Calculated properties

We ran r2SCAN meta-GGA on a neutral Ta-on-Ti antisite (site 1 of 2) in Ti5TaSb2 (P-4m2) (32-atom cell) and found that its electronic density of states near the Fermi level (within about 0.4 eV) is 1.270 states/eV per atom. We ran r2SCAN+D3(BJ) on Ba2La4Sb3O2 (I4/mmm) and found that its electronic density of states near the Fermi level (within about 0.4 eV) is 0.419 states/eV per atom. We ran HSE06 hybrid DFT on a Ti-on-Ta substitution in TaRhNiZn (#119) (1 in 8) (remark: doubtful: the average over energy may be far from the value at the Fermi level itself, and can even change the other way) and found that its electronic density of states near the Fermi level (within about 0.4 eV) is 0.196 states/eV per atom. We ran HSE06 hybrid DFT on Cu6Zn5Al (C2/m) and found that its electronic density of states near the Fermi level (within about 0.4 eV) is 0.192 states/eV per atom. When P substituting for N (site 6 of 6) in HfZr4NbN6 (P3m1) (1 in 18) is calculated with HSE06 hybrid DFT, the electronic density of states near the Fermi level (within about 0.4 eV) is 0.274 states/eV per atom. We ran r2SCAN+SOC on a Pb-on-Cu substitution in CaCu2O3 (#59) (1 in 16) and found that its electronic density of states near the Fermi level (within about 0.4 eV) is 0.284 states/eV per atom. When Ca2MgZnN (#123) is calculated with DFT-LDA, the electronic density of states near the Fermi level (within about 0.4 eV) is 0.582 states/eV per atom. We ran GGA-PBEsol on a Ga-on-In substitution in Sr3InO (#221) (1 in 8) and found that its electronic density of states near the Fermi level (within about 0.4 eV) is 0.668 states/eV per atom. We ran DFT-LDA on a neutral missing Na atom in NaAlSi (#129) (24-atom cell) (remark: doubtful) and found that its electronic density of states near the Fermi level (within about 0.4 eV) is 0.179 states/eV per atom. When NbTa5W3 (#44) is calculated with SCAN+rVV10, the electronic density of states near the Fermi level (within about 0.4 eV) is 0.940 states/eV per atom. When ordered Ta0.875Nb0.125C (#10) is calculated with WC, the electronic density of states near the Fermi level (within about 0.4 eV) is 0.311 states/eV per atom. We ran DFT-LDA on a Cd-on-Ag substitution (next to 8 Ag and 4 Au) in AuAg2 (#70) (1 in 16) and found that its electronic density of states near the Fermi level (within about 0.4 eV) is 0.280 states/eV per atom. We ran TPSS on a Zn-on-Sn substitution in Ti3Sn (#221) (25% Zn) and found that its electronic density of states near the Fermi level (within about 0.4 eV) is 1.388 states/eV per atom. When a Mo-on-Hf substitution (site 1 of 3) in Hf5C4N (#12) (1 in 15) is calculated with optB88-vdW, the electronic density of states near the Fermi level (within about 0.4 eV) is 0.205 states/eV per atom. We ran GGA-PBEsol on Y3GeC (#63) and found that its electronic density of states near the Fermi level (within about 0.4 eV) is 0.757 states/eV per atom. When neutral antisite Fe on the Hf sublattice (next to 12 Fe, 3 Ga and 1 Hf) in Hf3Fe8Ga (#8) (36-atom cell) is calculated with GGA-PBEsol, the electronic density of states near the Fermi level (within about 0.4 eV) is 0.858 states/eV per atom, the spin polarization near E_F is -1.50 %, the net spin magnetisation per cell is 40.67 μ_B and the largest local spin magnetic moment μ_spin is 2.771 μ_B.